DFT results

According to r2SCAN+rVV10//rev-vdW-DF2, NH₂* on Al/Sc-terminated Al₃Sc(111) (1.16 nm² cell) (remark: not checked against measurements) has an adsorbate formation energy averaged over the layer, 11.2 nm⁻², with chemical potentials set by NH₃(g) and H₂(g) of -0.72 eV and an adsorbate formation energy averaged over the layer, 12.1 nm⁻², with chemical potentials set by NH₃(g) and H₂(g) of -0.60 eV.
At the HSE06 ΔSCF level, an O atom (bonded to 1 Si at 1.64 Å and 2 Hf at 2.23 to 2.28 Å; 0.7 Å into the amorphous HfO2 from the SiO2/HfO2 interface nearest the channel's lower face) in a stack of HfO2/SiO2 on Si(001) (model 2) (remark: atoms' shifts narrowly missed their lab check; one small model of the interface; includes this model's interface dipole) shows a shift in oxygen 1s binding energy from the average for atoms inside the amorphous SiO₂ layer atop the channel of -1.36 eV.